Calculated properties

Within GGA-PBEsol, half-Heusler ZrCoAs is found to have a computed E_gap of 1.2 eV. Within DFT-LDA, TiP (Fm-3m) is found to have a computed E_gap of 0.0 eV. ordered TiTa0.5Nb0.5N2 (P2/m) (+3.6% shear strain between [001] and [010]) was studied in DFT-LDA, where its computed E_gap equals 0.0 eV. Within HSE06@PBE, TeMoO6 (P4/mbm) (at 15 GPa) is found to have a computed E_gap of 2.4 eV. Within HSE06@PBE, LuTa3O9 (P2_1/m) (-2.25% biaxial strain in the (100) plane, other dimensions held) is found to have a computed E_gap of 5.5 eV. Within GGA-PBEsol, TiWN2 (P3m1) is found to have a computed E_gap of 0.0 eV. Measurements on unstrained GeBiSbTe4 (trigonal, R-3m) find a band gap of 0.2 eV. GeBiSbTe4 (R-3m) (+2% uniaxial strain along [1-100]) was studied in DFT-LDA, where its computed E_gap equals 0.3 eV. ordered Ge0.25Si0.75 (P3m1) (-1.5% biaxial strain in the (0001) plane) was studied in HSE06@PBE, where its computed E_gap equals 0.9 eV.